PET-OMat-S (machine-learned potential) predicts that Ir<sub>2</sub>PtNi (I-4m2, #119) (+0.75% equibiaxial strain in (001)) has a lowest optical phonon frequency at Γ (imaginary shown as negative) of 129.9 cm⁻¹.

r2SCAN predicts that Mn<sub>3</sub>HgS<sub>3</sub>Te (Pmm2, #25) (keeping the Mg<sub>3</sub>HgS<sub>3</sub>Te lattice) has a maximum site-projected spin moment of 4.506 μ_B.